Calculated properties

* francium cesium copper bromide Fr₂Cs₂CuBr₃ in Cmmm, no. 65: DFT (LDA) (remark: doubtful: it includes the strain energy of another functional's geometry) ΔE_mix vs. Cmmm Fr₄CuBr₃ and Cmmm Cs₄CuBr₃ -0.857 meV atom⁻¹